DFT results

Q: What does r2SCAN+U+rVV10 give for trigonal Cr2CaK3Cl9 (space group P-3m1, #164)?
A: The DOS at the Fermi level is 0.057 per eV per atom.

Task: estimate the r2SCAN result for orthorhombic NiBa (space group Cmcm, #63).
Answer: DOS at the Fermi level 0.52 per eV per atom

Q: What does r2SCAN give for tetragonal GaCuZr4 (space group P4/mcc, #124)?
A: The DOS at the Fermi level is 0.98 per eV per atom.

Q: What does r2SCAN give for tetragonal ZnZrSc4 (space group P4/mmm, #123)?
A: The DOS at the Fermi level is 1.07 per eV per atom.

Q: What does r2SCAN+rVV10 give for Ge3Te4 (space group R-3m)?
A: The DOS at the Fermi level is 0.61 per eV per atom.

Task: estimate the r2SCAN result for hexagonal Al3PdY10 (space group P63/mmc, #194).
Answer: DOS at the Fermi level 0.77 per eV per atom

Q: What does r2SCAN give for FeNi2Pt9 (space group P4/mmm)?
A: The DOS at the Fermi level is 1.15 per eV per atom.

Task: estimate the r2SCAN result for tetragonal ordered Zr2.5Ti0.5Ru2 (space group P4/mmm, #123).
Answer: DOS at the Fermi level 0.43 per eV per atom

Task: estimate the r2SCAN result for hexagonal Ni6ScSi6 (space group P6/mmm, #191).
Answer: DOS at the Fermi level 0.30 per eV per atom

Task: estimate the r2SCAN result for hexagonal Ti4ZnN2S (space group P-6m2, #187).
Answer: DOS at the Fermi level 0.48 per eV per atom

Q: What does r2SCAN give for tetragonal Zn2ZrLa (space group P4/mmm, #123)?
A: The DOS at the Fermi level is 0.71 per eV per atom.

Q: What does r2SCAN give for tetragonal Mn2WTi (space group P4/mmm, #123)?
A: The DOS at the Fermi level is 0.23 per eV per atom.

Q: What does r2SCAN give for hexagonal AlHf4C2Sb (space group P-6m2, #187)?
A: The DOS at the Fermi level is 0.28 per eV per atom.

Q: What does r2SCAN+rVV10 give for Y3SbAs2 (space group P-3m1)?
A: The DOS at the Fermi level is 0.11 per eV per atom.

Q: What does r2SCAN give for tetragonal Ru2La3B2N3 (space group I4/mmm, #139)?
A: The DOS at the Fermi level is 0.34 per eV per atom.

Task: estimate the r2SCAN result for cubic CuPdRhGe (space group F-43m, #216).
Answer: DOS at the Fermi level 0.60 per eV per atom